DFT results

| formula | space group | system | method | remark | result |
|---|---|---|---|---|---|
| Ta5N6 | P63/mcm | Zn migration by the interstitial mechanism | r2SCAN meta-GGA | not checked against measurements; the ideal crystal is unstable in this method; a lower path may be missing; may be a little too low, as the path may rely on the cell's periodic images | migration energy in the (001) plane 3.78 eV; upper bound on the barrier to 3D long-range migration, E_m 8.22 eV; highest saddle-point energy along the Zn diffusion path relative to bulk Zn 6.22 eV |
| IrSi | Pnma, No. 62 | vacancy-mediated migration of cadmium, Si-site species + V_Si pair, cell setting with b < a < c | PBEsol on r2SCAN geometries | not checked against measurements; an upper bound; activation energies built on it missed their lab check | migration barrier E_m (∥ [010]) 1.40 eV; upper limit of the migration energy within the (001) plane 2.28 eV; upper bound on the barrier to 3D long-range migration, E_m 2.44 eV; E_saddle,max (solute hops) − E_min (solute–vacancy pair) 0.40 eV |
| AlOs | Pm-3m, No. 221 | vacancy-mediated migration of iron, on the Al sublattice, in a pair with one Al vacancy | RPBE on r2SCAN geometries | not checked against measurements; activation energies built on it missed their lab check | migration barrier in all three dimensions 4.11 eV; E_saddle,max (solute hops) − E_min (solute–vacancy pair) 4.39 eV |
| diffusion of the O interstitial or interstitialcy along the Σ13 (31-40) twin boundary in WC-type TaN | - | - | RPBE | not checked against measurements | ΔE_m ([0001]) 2.13 eV; ΔE_m ([5-720]) 6.20 eV; lowest-direction migration energy relative to bulk -1.63 eV; migration barrier in the easiest direction minus the bulk's, plus the segregation energy -5.00 eV |
| WN | Pm-3m | Rh migration by the interstitial mechanism | r2SCAN meta-GGA | not checked against measurements | migration barrier in all three dimensions 4.92 eV; highest saddle-point energy along the Rh diffusion path relative to bulk Rh 7.30 eV |
| Si2Ta | P6222, No. 180 | vacancy-mediated migration of beryllium, on the Si sublattice, in a pair with one Si vacancy | RPBE on r2SCAN geometries | not checked against measurements; activation energies built on it missed their lab check | migration energy in the (001) plane 0.85 eV; upper bound on the barrier to 3D long-range migration, E_m 1.14 eV; E_saddle,max (solute hops) − E_min (solute–vacancy pair) 0.80 eV |
| W | Pm-3n, No. 223 | Li_{i} migration | r2SCAN meta-GGA | not checked against measurements; activation energies built on it missed their lab check | migration barrier in all three dimensions 0.26 eV |
| NNb2 | P-31m, No. 162 | vacancy-mediated migration of germanium, on the Nb sublattice, in a pair with one Nb vacancy | RPBE on r2SCAN geometries | not checked against measurements; activation energies built on it missed their lab check | migration energy in the (001) plane 3.15 eV; upper bound on the barrier to 3D long-range migration, E_m 3.15 eV; E_saddle,max (solute hops) − E_min (solute–vacancy pair) 0.77 eV |
| Rh | Fm-3m, No. 225 | vacancy-mediated migration of cadmium, on the Rh sublattice, in a pair with one Rh vacancy | RPBE on r2SCAN geometries | not checked against measurements | migration barrier in all three dimensions 1.71 eV; E_saddle,max (solute hops) − E_min (solute–vacancy pair) 0.78 eV; binding energy of the solute–vacancy pair (positive values mean binding) 0.28 eV |
| zinc-blende GaP | F-43m, No. 216 | Cl_{i} migration, path: the lowest for long-range travel, charge -1 | r2SCAN meta-GGA | not checked against measurements | migration barrier E_m 0.63 eV |
| N3Nb4 | I4/mmm, No. 139 | Cd_{i} migration | optB86b-vdW on r2SCAN geometries | not checked against measurements | migration energy in the (001) plane 3.20 eV; upper bound on the barrier to 3D long-range migration, E_m 4.17 eV; highest saddle-point energy along the Cd diffusion path relative to bulk Cd 9.90 eV |
| Os | P63/mmc, No. 194 | vacancy-mediated migration of tin, on the Os sublattice, in a pair with one Os vacancy | optB86b-vdW on r2SCAN geometries | not checked against measurements | migration energy in the (001) plane 3.29 eV; upper bound on the barrier to 3D long-range migration, E_m 3.43 eV; E_saddle,max (solute hops) − E_min (solute–vacancy pair) 1.04 eV; binding energy of the solute–vacancy pair (positive values mean binding) 0.85 eV |
| HfC | Fm-3m | Zr migration by the vacancy mechanism, on Hf's site, paired with a vacancy of Hf | RPBE on r2SCAN geometries | not checked against measurements; a lower path may be missing; activation energies built on it missed their lab check | migration barrier in all three dimensions 4.72 eV; E_saddle,max (solute hops) − E_min (solute–vacancy pair) 4.42 eV |
| zincite (OZn) | - | Ni_{i} migration, path: the lowest for long-range travel within one plane, charge +2 | GGA-PBEsol | a doubtful electronic state; not checked against measurements | migration barrier E_m 0.82 eV |
| NTi2 | P42/mnm, No. 136 | Zn_{i} migration | RPBE on r2SCAN geometries | not checked against measurements | migration barrier E_m (∥ [001]) 0.10 eV; migration barrier in all three dimensions 2.35 eV; highest saddle-point energy along the Zn diffusion path relative to bulk Zn 4.02 eV |
| cubic O3Y2 | - | Pd_{i} migration, path: the lowest for long-range travel, charge +2 | r2SCAN meta-GGA | a change of spin could lower the barrier; not checked against measurements | migration barrier E_m 1.89 eV; migration volume ΔV_m = ∂E_m/∂P 3.8 Å3 |